Task: estimate the MACE-MPA-0 (machine-learned potential) result for tetragonal Mn2Co4ZnIn [P4/mmm].
Answer: enthalpy of mixing ΔH_mix from the Fm-3m end members MnCo2Zn and MnCo2In 14.77 meV/atom

Q: What does HSE12s give for monoclinic IrSiTe [P21/c]?
A: The calculated bandgap energy is 1.48 eV.

Q: What does hybrid DFT (HSE06) give for rhombohedral BaCaBiBr [R-3m]?
A: The calculated bandgap energy is 2.45 eV.

Task: estimate the PET-MAD-S 1.6 (machine-learned potential) result for hexagonal TiPdSi [P-62m].
Answer: formation energy from the elements -0.84 eV atom⁻¹

Q: What does DFT (PBEsol) give for the (010) surface of InGa3PSb3 [P1] (8.5 Å film)?
A: The specific surface energy is 0.47 J/m2.

Q: What does GAM give for tetragonal Nb2Ir6Al3Si [I4mm]?
A: The volume is 14.1 Å³ per atom.

Task: estimate the DFT-LDA result for orthorhombic FeRuZn6 [Cmcm] (remark: not the ground state).
Answer: density of states within about 0.4 eV of the Fermi energy 0.426 states/eV per atom, electron spin polarization in an energy window around EF -33.97 % and largest on-site spin moment 1.929 μB

Task: estimate the DFT (r2SCAN) result for Al substituting for V in MgVO3 [Cmcm] (1 in 8).
Answer: lattice parameter a 5.241 angstrom, lattice parameter b 10.10 angstrom, c lattice constant 5.188 angstrom, mean shortest interatomic distance from the doping site 1.671 angstrom and atomic volume change ΔΩ/Ω0 -0.967 %

Task: estimate the HISS result for the (110) surface of TiRu2Si [Fm-3m] (6.3 Å film) (remark: doubtful: it includes the strain energy of another functional's geometry).
Answer: specific surface energy 3.20 J/m2

Q: What does SevenNet-l3i5 (machine-learned potential) give for FeCo4 [R-3m]?
A: The B0 is 164 GPa.

Q: What does hybrid DFT (HSE06) give for a neutral Ga vacancy in In4Ga2P3Sb3 [C2] (24-atom cell, from the pure elements) (remark: doubtful: it includes the strain energy of another functional's geometry)?
A: The ΔEf is 2.89 eV.

Task: estimate the HSE06+BSE result for TaNbSnO6 [Cm].
Answer: EB of the lowest-lying direct exciton 0.629 eV, first bright exciton energy EX 3.079 eV and 589 nm refractive index with excitonic contributions included 2.388

Task: estimate the HISS result for scheelite-type YVO4.
Answer: calculated largest energy gap near the Fermi level 5.380 eV and calculated ε(lowest unoccupied) − ε(highest occupied) 5.380 eV
Experiment gives YVO4 (I41/amd) a band gap of 3.5 eV.

Q: What does DFT (PBEsol) give for orthorhombic Y2PdGe [Amm2]?
A: The polycrystalline transverse sound velocity is 2.382 km/s and the Debye temperature (elastic) is 282.6 K.

Task: estimate the DFT-LDA result for a two-dimensional structure of YHSe2.
Answer: ionization potential 6.10 eV

Q: What does DFT-LDA give for a neutral vacancy (VAl) (site 3 of 4) in trigonal Al [P31m] (54 atoms per supercell, pure elements as reference) (remark: doubtful: it includes the strain energy of another functional's geometry)?
A: The ΔEf is 0.73 eV.

Task: estimate the r2SCAN+rVV10 result for cubic MgMoFe4 [F-43m] (remark: doubtful).
Answer: density of states within about 0.4 eV of the Fermi energy 0.651 states/eV per atom, electron spin polarization in an energy window around EF 21.22 % and largest on-site spin moment 2.491 μB

Q: What does DFT (PBEsol) give for orthorhombic CaPtSb [Pnma]?
A: The density of states within about 0.4 eV of the Fermi energy is 0.383 states/eV per atom.

Task: estimate the DFT (PBEsol) result for the (100) surface plane of orthorhombic Ti2Cu3Al [Cmmm] (t_film = 4.1 Å).
Answer: specific surface energy 1.89 J/m2

Q: What does hybrid DFT (HSE06) give for a (001) surface slab of Ta10Nb (roughly 7 Å in thickness, a {510} face of the cubic parent, outermost tantalum substituted with vanadium)?
A: The calculated bandgap energy is 0.00 eV.

Task: estimate the SevenNet-l3i5 (machine-learned potential) result for monoclinic MnFeAlB2 [C2/m].
Answer: polycrystalline transverse sound velocity 4.116 km/s and Debye temperature (elastic) 654.3 K

Task: estimate the DFT (PBEsol) result for the (11-20) surface plane of hexagonal Co3Ni2Ag [P-6m2] (t_film = 6.4 Å).
Answer: vacuum work function 4.49 eV

Task: estimate the hybrid DFT (HSE06) result for the (110) surface plane of monoclinic ordered Hf0.2Ti0.8C [C2/m] (t_film = 8.8 Å).
Answer: density of states within about 0.2 eV of the Fermi energy 0.111 states/eV per atom

Task: estimate the DFT (PBEsol) result for the (10-11) surface of Ti6Ni7 [R-3m] (12.1 Å film).
Answer: specific surface energy 2.62 J/m2

Q: What does DFT (PBEsol) give for the (010) surface plane of monoclinic ordered Ga0.5Al1.5NP [Cm] (t_film = 6.9 Å)?
A: The electron affinity χ is 3.80 eV.

Task: estimate the HSEsol result for MnTa2F12 [P-1].
Answer: calculated bandgap energy 5.31 eV

Task: estimate the hybrid DFT (HSE06) result for orthorhombic CdSn7O8 [Pmm2].
Answer: density of states within about 0.4 eV of the Fermi energy 0.080 states/eV per atom

Task: estimate the DFT (r2SCAN) result for a neutral missing Pd atom (VPd) (site 4 of 7) in orthorhombic Pd14CuBi [Amm2] (32 atoms per supercell, pure elements as reference).
Answer: ΔEf 1.30 eV

Q: What does DFT (PBEsol) give for the (001) surface plane of cubic Sr2NF [Fd-3m] (t_film = 13.2 Å)?
A: The electron affinity χ is 1.52 eV.

Q: What does hybrid DFT (HSE06) give for the (10-10) surface plane of hexagonal Fe2Si [P-62m] (t_film = 11.1 Å)?
A: The calculated bandgap energy is 0.00 eV.

Task: estimate the DFT (PBEsol) result for a neutral missing Ru atom (VRu) in monoclinic RuFeTe4 [P2/m] (calculated in a cell of 24 atoms) (remark: doubtful: the moment doesn't fit the electron count, so bands are partly filled on this k-mesh).
Answer: net μ_spin per cell 0.506 μB and largest on-site spin moment 0.127 μB

Task: estimate the DFT (PBEsol) result for a neutral Al antisite on the Cu site (AlCu) in tetragonal CrCuAl [P4/nmm] (calculated in a cell of 24 atoms).
Answer: density of states within about 0.4 eV of the Fermi energy 0.502 states/eV per atom